Formula & Symmetry & Functional & Limited density-of-states mass of the electrons in r2SCAN [mₑ] \\
\hline
orthorhombic Br1 Sb1 Se1 & Pnma, no. 62 & derived from a calculation of effective masses (r2SCAN on HSE06+D3's structure, without spin-orbit coupling) & 0.97 \\
monoclinic Br1 S1 Sb1 & C2/m, no. 12 & derived from a calculation of effective masses (r2SCAN on HSE06+D3's structure, without spin-orbit coupling) & 0.47 \\